Calculated properties

formula, symmetry, case, theory, remark, result
Ni in place of one Co atom in the top plane of the ferromagnetic Co(0001) surface, -, -, rev-vdW-DF2, -, vertical position of Ni above the clean surface's outermost atoms 0.04 Å; Ni displacement from the ideal lattice site 0.04 Å; distance from the nickel atom to its nearest cobalt neighbor 2.44 Å; Bader effective charge of Ni -0.15 e; change in the slab's magnetic moment -0.9 μB; maximum host-atom displacement Δr_max 0.01 Å
elementary step PtCl* → Pt* + Cl* on the Si-terminated (011) facet of PtSi (indexed in the cell with b < a < c), -, -, RPBE//rev-vdW-DF2, this method puts whole depositions too far uphill, "reaction energy relative to isolated adsorbed species, without coadsorbate interactions -0.03 eV"
adsorbate-free Si(001)-(2×1) strained biaxially by −1.5% in the surface plane, -, "reaction Pb (adatom) + Si (top layer) → Pb (top layer) + Si (adatom) (an adatom's exchange into the top layer), 2.29 nm² cell", transition-state theory on r²SCAN+rVV10, not checked against measurements; a higher saddle may lie on the way; a structure isn't fully relaxed, log10 of the rate constant in s⁻¹ at 400 °C 2.8; log10 of the rate constant in s⁻¹ at 600 °C 5.1; log10 of the rate constant in s⁻¹ at 800 °C 6.6; log10 of the rate constant in s⁻¹ at 1000 °C 7.6
bare (110)-oriented molybdenum surface, -, "N atom (bonded to 2 N, and to Mo of the surface) of intact adsorbed benzotriazole, coverage 0.89 per nm²", r²SCAN ΔSCF on r²SCAN+rVV10 geometries, "its lab check passed, but had no case like this", binding energy Eb of the nitrogen 1s level with respect to the Fermi energy after calibration to one experimental line 399.10 eV
monoclinic ZrO2, -, "K interstitial (K_i), with the pure elements as reservoirs", rev-vdW-DF2 with HSE06 band edges, a lower state may be missing; not checked against measurements, defect formation energy at mid-gap 3.56 eV; lowest-formation-energy charge state at midgap 1 e
decomposition of surface-bound CHCHC(C)O to surface-bound CCHC(C)O and hydrogen adatom on Ru(10-15), -, -, harmonic transition-state theory on rev-vdW-DF2, this method missed its lab check on barriers, "log10(k1/s⁻¹), forward step, T = 200 °C 10.9; log10(k1/s⁻¹), forward step, T = 300 °C 11.4; log10(k1/s⁻¹), forward step, T = 400 °C 11.7; log10 of the reverse rate constant in s⁻¹ at 300 °C, per site at unit coverages 7.1"
polar Pca2₁ phase of Hf0.5Zr0.5O2 with 6.25 cat.% Ga and compensating vacancies on 1.56% of O sites, -, "clamped to the polar phase's (001) plane at +1% biaxial strain, in its own lowest orientation, one quasi-random Hf15Zr15Ga2O63 cell", GGA-PBEsol, not checked against measurements, shortest pseudocubic lattice parameter 4.998 Å; intermediate-length cell edge in the pseudocubic setting 5.073 Å; longest edge of the pseudocubic cell 5.288 Å
amorphous In-Ga-Zn-O (In:Ga:Zn = 1:1:2), -, "O atom (bonded to 1 In, 1 Ga and 1 Zn; 3.01 Å from the defect) at an O vacancy (charge 0; the missing O was bonded to 1 In, 1 Ga and 2 Zn; nearest metals Zn at 1.6 Å, Zn at 1.7 Å, In at 2.1 Å, Ga at 2.9 Å and Ga at 3.7 Å)", r²SCAN, not checked against measurements; a learned potential made the glass; includes a lasting rearrangement of the glass; with the core hole its sign may differ, initial-state oxygen 1s core-electron binding energy minus its mean value in the film without defects -0.49 eV; defect-induced initial-state shift in the O 1s binding energy of the same atom 0.23 eV
amorphous In-Ga-Zn-O (In:Ga:Zn = 4:2:3), -, "In atom (neighbours O at 2.10, 2.21, 2.25 and 2.32 Å; H at 1.75 Å; nearest metal Ga at 3.06 Å; 1.75 Å from the defect) at interstitial H (charge -1; as H on metal; nearest metals In at 1.7 Å, In at 2.1 Å, Zn at 2.9 Å, Ga at 3.0 Å and In at 3.1 Å)", HSE06 ΔSCF on r²SCAN geometries, "not checked against measurements; a learned potential made the glass; usually not the lowest form at this charge; without the cell's charged background, about 0.2 eV higher per unit of positive charge", core-electron binding energy shift ΔCEBE of In 3d from the In mean in the defect-free film -0.05 eV
BaRh2P2, "I4/mmm, tetragonal", r2SCAN structure, r²SCAN with spin–orbit coupling + Boltzmann transport with a constant relaxation time, the same calculation in r2SCAN missed its lab check on Hall coefficients for a constant mean free path; a component's sign depends on the scattering that is assumed, "ordinary RH at 295 K (H ∥ a, low-field limit, negative if electron-like) -0.242 ×10⁻¹⁰ m³/C; low-field ordinary RH (295 K, H ∥ c) 0.005 ×10⁻¹⁰ m³/C; direction-averaged ordinary low-field Hall coefficient RH at 295 K (negative for electrons) -0.160 ×10⁻¹⁰ m³/C"
amorphous Si3N4 with 4.3 × 10¹⁴ F/cm² and 4.3 × 10¹⁴ NH/cm², -, "etch step (*N)3SiF + COF2(g) → (*N)2SiF2 + *N(COF) (COF2 breaking the Si-N back bond), at the Si that starts bonded to F at 1.58, N at 1.73, N at 1.77 and N at 1.80 Å, whose 1.77 Å bond breaks, 1.16 nm² cell", r²SCAN+rVV10, "its edge-sharing tetrahedra may be unusually reactive; one patch of a glass that a learned potential made; one site of one small amorphous model; the surface is metastable, as it has a lower form", zero-point vibrational energy (ZPVE) contribution to the reaction energy from isolated reactants to product 0.06 eV
baddeleyite-type (P21/c) Hf0.5Zr0.5O2 with Ge substituting 6.25% of the cations and uncompensated vacancies on 1.56% of the O sites, -, "stress-free, one quasi-random Hf15Zr15Ge2O63 cell", r²SCAN+rVV10, not checked against measurements, one third of the trace of the static dielectric tensor at fixed strain 18.4; mean optical dielectric constant 4.76; lowest principal static dielectric constant at constant strain 15.6; middle eigenvalue of the static dielectric tensor at fixed strain 18.9; highest principal static relative permittivity at constant strain 20.7
bare (111)-oriented aluminum surface, -, "surface Al atom (bonded to 8 Al, and to O of the adsorbate; 0.1 Å above the adsorbate-free surface's top heavy atom; one of 2 alike) beside reacted MoO2Cl2 (split into ClMo (on Al), 2 × O (on Al) and Cl (on Al)), coverage 0.91 per nm²", r²SCAN on r²SCAN+rVV10 geometries, other products may be lower, atoms-in-molecules (AIM) charge on Al in the ground state 0.69 e; atoms-in-molecules (AIM) charge on Al with the core vacancy present and its charge counted -0.46 e
silicon (100)-(2×1) with a single hydrogen on each dimer atom, -, "etch step (*Si)2(*SiH)SiH + Br2(g) → (*Si)2(*SiH)SiBr + HBr(g) (Br2 replacing H), 1.18 nm² cell", r²SCAN+rVV10, this method missed its lab check on barriers; a lower path may exist; a spin crossing wasn't calculated; a structure isn't fully relaxed; its electronic state is in doubt; other bonds change too; the saddle covers only part of the step, Ea from an intermediate 1.56 eV; TS energy relative to separated reactants 0.50 eV; backward barrier from the adsorbed product state 2.67 eV
parallel bilayer of boron phosphide on WS2 sliding from AbA Bc to AbA Ca stacking, -, "sites lettered from the bottom, anions in capitals, strained to a common lattice", r²SCAN+rVV10, "not checked against measurements; only one of the two stackings is stable, so it can't switch", "electrostatic potential step change (top − bottom, in vacuum) -22.0 mV; 2D switchable OOP polarization (half the absolute change in dipole moment per area) 0.097 pC/m"
hcp Ru(0001) / AlAu2-terminated P21/m AuAl(101) junction, -, "listed from the bottom up, matched at 10:2 surface cells, strained by up to 2.7%, each crystal's close-packed rows turned from the last one's by 8°", r²SCAN + Landauer transport, this method missed its lab check on sharp joins of pure metals; an idealized interface; may not be converged, specific resistance 2.25 fΩ m²; average probability that an electron coming from the lower Ru is reflected 82.5 %; mean backscattering probability for electrons from the upper AuAl 50.0 %; Landauer conductance divided by cross-sectional area 0.2944 ×10¹⁵ S/m²
zinc-blende BP, F-43m, "As on B's site, neutral, 1e20 defects/cm³", HSE06 (partly with r²SCAN force constants) + T-matrix and Boltzmann transport, "the same calculation in r2SCAN missed its lab check; rough, as its electronic state depends on the k-points; the force constants are rough", lattice thermal conductivity at 300 K with a boundary scattering length of 20 nm 26.5 W m⁻¹ K⁻¹; lattice thermal conductivity at 300 K with a boundary scattering length of 100 nm 55.5 W m⁻¹ K⁻¹; lattice thermal conductivity at 300 K with a boundary scattering length of 1000 nm 85.2 W m⁻¹ K⁻¹
IrAl, "Pm-3m, cubic", "site-exchange disorder, long-range order parameter 0.91, where 1 is ordered and 0 random", r²SCAN on PBEsol geometries, "a cell changed shape, which a film might not allow", rough proportion of the projected density of states (PDOS) at the Fermi energy due to iridium 98 %; rough proportion of the projected density of states (PDOS) at the Fermi energy due to aluminum 2 %
amorphous In-Ga-Zn-O (In:Ga:Zn = 1:4:1), -, "In atom (bonded to 5 O; 2.01 Å from the defect) at an O vacancy (charge 0; the missing O was bonded to 1 In and 2 Ga; nearest metals Ga at 1.6 Å, Ga at 1.7 Å, In at 2.0 Å, Ga at 3.0 Å and Ga at 3.3 Å)", r²SCAN, "such values missed their lab check, which had only other elements; a learned potential made the glass; the sign means little, as η is near 1", ¹¹⁵In quadrupolar coupling constant C_Q -175 MHz; EFG asymmetry parameter η 0.93
amorphous HfO2 with 6.7 OH per nm², -, "reaction Ru(tmm)(CO)3 → Ru(tmm)(CO)2* + CO (Ru(tmm)(CO)3 = tricarbonyl(trimethylenemethane)ruthenium) at a full inhibitor layer of butylphosphonic acid (bound by BuPO3H2 + OH* → PC4H10O3* + H2O; 3.3 per nm²), less one molecule per cell,, 1.19 nm² cell", r²SCAN+rVV10, not checked against measurements; an unconfirmed saddle; one patch of a glass that a learned potential made, "TS energy relative to separated reactants 1.36 eV; barrier height measured from the adsorbed state 2.13 eV; change in transition-state energy due to the inhibitor (inhibited − uninhibited, most favorable site on each) 0.65 eV"
wurtzite Al0.75Sc0.25N with 12.5% Be on the cation sublattice compensated by V_N on 4.17% of N sites, -, "stress-free, one quasi-random Al30Sc12Be6N46 cell", r²SCAN+rVV10, -, average Bader charge per Al atom 2.49 e; average Bader charge per Be atom 1.72 e; average Bader charge per Sc atom 1.89 e; average Bader charge per N atom -2.34 e
HfF4 (100), -, "reaction Hf(SCH3)* + F* + CH3SH(g) → Hf(SCH3)2* + HF(g) at a top Hf atom (originally bonded to 6 F), 1.52 nm² cell", HSE06-D3(BJ)//r²SCAN+rVV10, not checked against measurements; a state may be metastable, reaction energy of ligand uptake 0.66 eV
Cu_6 on TiN(111) with the next N plane completely substituted by O, -, lowest heaped or upright form, r²SCAN+rVV10, an idealized termination, "shortest Cu-Cu bond length in the cluster 2.25 Å; minimum distance to surface O atoms 1.85 Å; net Bader charge of the cluster 1.42 e; net spin magnetisation of the cluster by Hirshfeld partitioning 0.0 μB; E_adh (vs. isolated cluster at its as-adsorbed geometry, positive if bound) 4.63 eV"
"W (110), bare", -, "reaction Mo(PhEt)2 → C16H19Mo* + H* (by C-H scission; Mo(PhEt)2 = bis(ethylbenzene)molybdenum) at a full inhibitor layer of 3-hexyne (bound by hexyne → C6H9* + ½ H2; 3.4 per nm²), 1.48 nm² cell, gas at 10 Pa", transition-state theory on r²SCAN+rVV10, not checked against measurements; a structure isn't fully relaxed; assumes that the H is carried off; with estimated vibrations, "base-10 logarithm of the per-site net rate in s⁻¹ at 150 °C, assuming no competing reactions -13.4; base-10 logarithm of the per-site net rate in s⁻¹ at 250 °C, assuming no competing reactions -11.4; base-10 logarithm of the per-site net rate in s⁻¹ at 350 °C, assuming no competing reactions -10.0"
Br-atom loss on electron ionization of gaseous CF2BrI (products: CF2I⁺ + Br + 2 e⁻), -, -, r²SCAN-D4//ωB97X-D3(BJ), -, 0 K thermochemical limit for the reaction 10.75 eV
gas-phase reaction of CuI with CH3 to give atomic copper and CH3I, -, -, transition-state theory with Eckart tunneling on PBE0-D3(BJ)//ωB97X-D3(BJ), not checked against measurements, log10 of the high-pressure-limit rate constant (cm³ molecule⁻¹ s⁻¹) at 100 °C -15.4; log10 of the high-pressure-limit rate constant (cm³ molecule⁻¹ s⁻¹) at 200 °C -14.6; log10 of the high-pressure-limit rate constant (cm³ molecule⁻¹ s⁻¹) at 300 °C -14.1; log10 of the high-pressure-limit rate constant (cm³ molecule⁻¹ s⁻¹) at 400 °C -13.8
S-atom loss on electron ionization of gaseous MoSCl4 (products: MoCl4⁺ + S + 2 e⁻), -, -, r²SCAN-D4//ωB97X-D3(BJ), not checked against measurements, 0 K thermochemical limit for the reaction 11.70 eV
PH3 adsorbed on bare rutile-phase SnO2(110), -, "coverage 0.78 per nm², intact", r²SCAN+rVV10, "not checked against measurements; electrons probably enter the slab's conduction band, so it's sensitive to the cell and method; a lower structure may have been missed; depends on the slab's thickness", "E_slab+ads − E_slab − E_ads,free -1.00 eV"
gaseous MoPhF5, -, name: pentafluoro(phenyl)molybdenum, ωB97M-V without VV10//ωB97X-D3(BJ), not checked against measurements, static isotropic electronic polarizability α_iso 18.3 Å3
reaction Ir(cod)(Cp)* + O* → Ir(cyclo[CCH2CH2CHCHCH2CH2CH])(Cp)* + OH* on Ir(111), -, "cod: 1,5-cyclooctadiene", rev-vdW-DF2, this method puts whole depositions too far uphill, "reaction energy relative to isolated adsorbed species, without coadsorbate interactions -2.41 eV"
Co(PF3)(ads) → Co(ads) + PF3(ads) on CoSi(100) with mixed Co/Si termination, -, -, r²SCAN+rVV10//rev-vdW-DF2, this method puts whole depositions too far uphill; the energy of spin polarization is rev-vdW-DF2's; the slab's lower magnetic state isn't used, "reaction energy relative to isolated adsorbed species, without coadsorbate interactions 0.13 eV"
gaseous NbO(OMe)3, -, -, PBE0-D3(BJ), -, "r_min(Nb–O), centre to ligand 1.699 Å; longest Nb–O coordination distance at the Nb center 1.890 Å; IAO partial charge of the central Nb atom 1.72 e; q(Nb) of the central atom from Bader analysis 2.72 e"